| Compound | System | Functional | Remark | Stable charge across the gap of 4H-SiC [e] |
|---|---|---|---|---|
| an O vacancy near the interface of SiO2 on the polar faces of 4H-SiC | 0.7 Å into the amorphous SiO2 from interface 2, the C face, (000-1), of 4H-SiC against SiO2, at a site bonded to 1 C + 1 Si | r2SCAN | one site in one model; shallow levels aren't counted | 0.00 |